At the DFT (LDA) level, the (001) face of InGaTe₃ [P2₁/c] (d_slab = 22.1 Å) (remark: doubtful: it includes the strain energy of another functional's geometry) shows a γ_surf of 0.35 J/m².